Simulation summary

Compound	Symmetry	Theory	Average volume per atom [A^3/atom]
Be₂MgAs₂	P3̄m1	MACE-MPA-0 (machine-learned potential)	16
Ag₂SeBr₆	Fm3̄m	DFT (PBE)	30